Computed values

PtCuAl<sub>4</sub> (Cmme, orthorhombic), Fe<sub>Al</sub> (next to 11 Al and 4 Pt), 1 of 24 replaced; DFT (PBE); a-axis lattice constant 5.231 Å; b 8.593 Å; cell parameter along the c axis 8.418 Å; doped-site bond distance d<sub>avg</sub>, averaged over the 15 nearest neighbours 2.984 Å; relative variation of the volume per atom -0.475 %
ordered In<sub>0.25</sub>Ga<sub>0.75</sub>Se (P3m1, trigonal), Cd<sub>In</sub> (site 2 of 2), 1 of 6 replaced; PBE+D3(BJ); a-axis lattice constant 3.845 Å; cell parameter along the c axis 31.69 Å; doped-site bond distance d<sub>avg</sub>, averaged over the 4 nearest neighbours 2.607 Å; relative variation of the volume per atom -1.011 %
Nb4AsP3 (Cm); DFT (PBE); a-axis lattice constant 11.99 Å; b 3.363 Å; cell parameter along the c axis 6.792 Å
wurtzite AlAs (P63mc), Zn substituting for Al, 1 in 18; r2SCAN meta-GGA; a-axis lattice constant 4.003 Å; cell parameter along the c axis 6.586 Å; doped-site bond distance d<sub>avg</sub>, averaged over the 4 nearest neighbours 2.454 Å; relative variation of the volume per atom -0.093 %
AlB2-type ZrB2 (P6/mmm); DFT-LDA; a-axis lattice constant 3.129 Å; cell parameter along the c axis 3.480 Å; mass density 6.351 g/cm³; mean nearest-neighbour (NN) spacing 2.040 Å; shortest interatomic distance d<sub>min</sub> 1.806 Å; vs expt.: a = 3.2, c = 3.5 Å (hexagonal), density 6.085 g/cm³
MoSSe (Imm2, orthorhombic); PBE+D3(BJ); a-axis lattice constant 3.213 Å; b 24.91 Å; cell parameter along the c axis 5.553 Å; mass density 6.187 g/cm³; mean nearest-neighbour (NN) spacing 2.439 Å; average interlayer distance d 6.227 Å
β-InCl (Cmcm, orthorhombic); DFT (PBE); a-axis lattice constant 4.441 Å; b 12.60 Å; cell parameter along the c axis 4.481 Å
TaTiGeSi<sub>3</sub> (C2, monoclinic); DFT (PBE); a-axis lattice constant 4.866 Å; b 8.424 Å; cell parameter along the c axis 4.989 Å; mass density 7.179 g/cm³; mean nearest-neighbour (NN) spacing 2.574 Å; mean separation ⟨d⟩ between titanium and its 10 closest neighbors 2.727 Å
Ge4SSe3, sheet; DFT (PBEsol); a-axis lattice constant 3.899 Å; b 8.074 Å; z<sub>max</sub> − z<sub>min</sub> of the atomic positions 2.670 Å
FeCoB<sub>2</sub> (Pmn2<sub>1</sub>, orthorhombic); DFT (PBEsol); a-axis lattice constant 2.985 Å; b 5.212 Å; cell parameter along the c axis 3.920 Å
RuIr (P-6m2, hexagonal), Fe<sub>Ru</sub>, Fe doping level: 5.56%; DFT (PBEsol); a-axis lattice constant 2.705 Å; cell parameter along the c axis 4.310 Å; doped-site bond distance d<sub>avg</sub>, averaged over the 12 nearest neighbours 2.676 Å; relative variation of the volume per atom -0.368 %
InI, (010) film, about 12 Å thick; DFT (PBEsol); a-axis lattice constant 4.690 Å; b 4.744 Å; mean nearest-neighbour (NN) spacing 3.191 Å; z<sub>max</sub> − z<sub>min</sub> of the atomic positions 9.875 Å
CoNiGeSi (Pmm2, orthorhombic), Cu<sub>Ni</sub>, Cu doping level: 12.5%; DFT (PBEsol); a-axis lattice constant 3.163 Å; b 3.171 Å; cell parameter along the c axis 4.752 Å; doped-site bond distance d<sub>avg</sub>, averaged over the 6 nearest neighbours 2.446 Å; relative variation of the volume per atom 0.810 %
Al<sub>3</sub>Zn (Pm-3m, cubic); DFT (PBE); a-axis lattice constant 4.024 Å
Pb<sub>2</sub>HfTiO<sub>6</sub> (I4mm, tetragonal), Cu<sub>Pb</sub>, 1 of 8 replaced; r2SCAN meta-GGA; a-axis lattice constant 5.718 Å; cell parameter along the c axis 8.167 Å; doped-site bond distance d<sub>avg</sub>, averaged over the 8 nearest neighbours 2.438 Å; relative variation of the volume per atom -0.218 %
Sc2InGaO6 (R3); DFT (PBEsol); a-axis lattice constant 5.281 Å; cell parameter along the c axis 14.14 Å; mass density 5.406 g/cm³; mean nearest-neighbour (NN) spacing 2.019 Å; mean separation ⟨d⟩ between scandium and its 6 closest neighbors 2.117 Å